FeNi2Te4 (space group C2/m, monoclinic) was studied in DFT-PBEsol, where its softest optical mode frequency at q = 0 (negative if unstable) equals 57.78 cm⁻¹. Within DFT-r2SCAN, BaSr2Pb3S6 (space group C2/m, monoclinic) (cell parameters taken from BaCa2Pb3S6) is found to have a softest optical mode frequency at q = 0 (negative if unstable) of 50.97 cm⁻¹, a one-third of the trace of the high-frequency dielectric tensor of 6.719 and a n∞ (orientational average) of 2.592. YCu3Al2 (space group P6/mmm, hexagonal) was studied in PET-OMat-S (machine-learned potential), where its softest optical mode frequency at q = 0 (negative if unstable) equals 41.59 cm⁻¹. Ba2SrMn2O8 (space group R-3m) (+1.5% biaxial strain in the (0001) plane) was studied in MACE-MPA-0 (machine-learned potential), where its softest optical mode frequency at q = 0 (negative if unstable) equals -79.61 cm⁻¹. NbCdI4 (space group C2/m, monoclinic) (cell parameters taken from VCdI4) was studied in r2SCAN+D3(BJ) (remark: doubtful: the cells may be in different spin or electronic states, so their differences needn't come from the stated change), where its softest optical mode frequency at q = 0 (negative if unstable) equals 45.63 cm⁻¹. Within DFT-r2SCAN, AgNa2BiBr6 (space group R3, rhombohedral) (cell parameters taken from KNa2BiBr6) is found to have a softest optical mode frequency at q = 0 (negative if unstable) of 29.60 cm⁻¹, a one-third of the trace of the high-frequency dielectric tensor of 3.897, a n∞ (orientational average) of 1.974 and a birefringence n∥ − n⊥ relative to the optic axis of 0.034. Within DFT-HSE06, BaLaNi2Sb2 (space group P-3m1, trigonal) is found to have a softest optical mode frequency at q = 0 (negative if unstable) of 69.91 cm⁻¹. KNaGa2Si2 (space group P4mm, tetragonal) was studied in PET-OMat-S (machine-learned potential), where its softest optical mode frequency at q = 0 (negative if unstable) equals 66.70 cm⁻¹. Cd3HgS4 (space group Cmmm, orthorhombic) (cell parameters taken from Mg3HgS4) was studied in DFT-r2SCAN, where its softest optical mode frequency at q = 0 (negative if unstable) equals -97.06 cm⁻¹. Na3LiTe2 (space group P-4m2) was studied in DFT-PBEsol, where its softest optical mode frequency at q = 0 (negative if unstable) equals 61.58 cm⁻¹, its one-third of the trace of the high-frequency dielectric tensor equals 4.509, its κl,avg (300 K) equals 1.488 W/(m·K), its in-plane (⊥ c) lattice thermal conductivity at room temperature equals 1.536 W/(m·K), its κL along the c axis at room temperature equals 1.393 W/(m·K) and its Tr(κL)/3 at room temperature with zero isotopic mass variance equals 1.496 W/(m·K). Within r2SCAN+rVV10, h-BN (space group P63/mmc) (-0.75% uniaxial strain along [1-100]) is found to have a softest optical mode frequency at q = 0 (negative if unstable) of 51.76 cm⁻¹. Within GFN1-xTB (tight binding), Ge5Si3 (space group Cm, monoclinic) ((010) biaxial strain, ε = -2%) is found to have a softest optical mode frequency at q = 0 (negative if unstable) of 55.28 cm⁻¹. Within PET-OMat-S (machine-learned potential), Sc2ZrMg (space group Pmm2, orthorhombic) is found to have a softest optical mode frequency at q = 0 (negative if unstable) of 79.91 cm⁻¹. MgZn8 (space group I4/mmm, tetragonal) was studied in DFT-r2SCAN, where its softest optical mode frequency at q = 0 (negative if unstable) equals 65.13 cm⁻¹. C15 TaV2 (space group Fd-3m, cubic) was studied in DFT-PBEsol, where its softest optical mode frequency at q = 0 (negative if unstable) equals 155.4 cm⁻¹. Within DFT-r2SCAN, MgInZr8Au2 (space group I4/mmm, tetragonal) is found to have a softest optical mode frequency at q = 0 (negative if unstable) of 36.41 cm⁻¹. Within rVV10, Hg3Ga3S3Te2Se (space group P31m, trigonal) is found to have a softest optical mode frequency at q = 0 (negative if unstable) of -51.72 cm⁻¹. Sn2ClF5 (space group I4mm) (on the lattice of Pb2ClF5) was studied in DFT-r2SCAN, where its softest optical mode frequency at q = 0 (negative if unstable) equals 19.60 cm⁻¹. RbPbSbCl6 (space group P312, trigonal) (at 1 GPa) was studied in DFT-PBEsol, where its softest optical mode frequency at q = 0 (negative if unstable) equals -32.96 cm⁻¹, its one-third of the trace of the high-frequency dielectric tensor equals 3.521, its n∞ (orientational average) equals 1.876 and its birefringence n∥ − n⊥ relative to the optic axis equals -0.173. Within HISS+SOC, L10 VIr (space group P4/mmm, tetragonal) is found to have a softest optical mode frequency at q = 0 (negative if unstable) of 181.4 cm⁻¹. SrThBr6 (space group R-3) (-1% biaxial strain in the (0001) plane) was studied in DFT-PBEsol, where its softest optical mode frequency at q = 0 (negative if unstable) equals 32.36 cm⁻¹, its one-third of the trace of the high-frequency dielectric tensor equals 3.497, its n∞ (orientational average) equals 1.870 and its birefringence n∥ − n⊥ relative to the optic axis equals 0.005. MgCd3S3Te (space group Pmn2_1, orthorhombic) was studied in DFT-PBEsol, where its softest optical mode frequency at q = 0 (negative if unstable) equals 34.50 cm⁻¹, its one-third of the trace of the high-frequency dielectric tensor equals 6.176 and its n∞ (orientational average) equals 2.485. ZrAuCu4 (space group F-43m, cubic) ((111) in-plane biaxial strain of +1.6%, no out-of-plane cell relaxation) was studied in DFT-r2SCAN, where its softest optical mode frequency at q = 0 (negative if unstable) equals 95.06 cm⁻¹. Within DFT-PBEsol, MgZn3S2Se2 (space group R3m, rhombohedral) (-0.5% [0001] uniaxial strain) is found to have a softest optical mode frequency at q = 0 (negative if unstable) of 43.27 cm⁻¹, a one-third of the trace of the high-frequency dielectric tensor of 6.100, a n∞ (orientational average) of 2.470 and a birefringence n∥ − n⊥ relative to the optic axis of -0.023. Within SevenNet-0 (machine-learned potential), ScCuCoGa (space group F-43m, cubic) (cell parameters taken from ScIrCoGa) is found to have a softest optical mode frequency at q = 0 (negative if unstable) of 79.45 cm⁻¹. NbO (space group P-6m2) was studied in MACE-MPA-0 (machine-learned potential), where its softest optical mode frequency at q = 0 (negative if unstable) equals 229.2 cm⁻¹. NiAs-type ScTe (space group P6_3/mmc, hexagonal) (+1% [1-100] uniaxial strain) was studied in DFT-r2SCAN, where its softest optical mode frequency at q = 0 (negative if unstable) equals 118.8 cm⁻¹. Hf2TiSe6 (space group C2/m) was studied in rVV10 (remark: doubtful), where its softest optical mode frequency at q = 0 (negative if unstable) equals -59.36 cm⁻¹. Within DFT-PBEsol, Sc6AlGaN2 (space group Fm-3m, cubic) is found to have a softest optical mode frequency at q = 0 (negative if unstable) of 105.9 cm⁻¹. Rh (space group R-3m, rhombohedral) was studied in DFT-PBEsol, where its softest optical mode frequency at q = 0 (negative if unstable) equals 122.8 cm⁻¹. K3AlP2 (space group Ibam) (+2.4% biaxial strain in the (001) plane) was studied in DFT-r2SCAN, where its softest optical mode frequency at q = 0 (negative if unstable) equals 61.14 cm⁻¹. Within DFT (LDA), ZnTe (strained +6.75% in shear between [001] and [110]) is found to have a softest optical mode frequency at q = 0 (negative if unstable) of 183.6 cm⁻¹.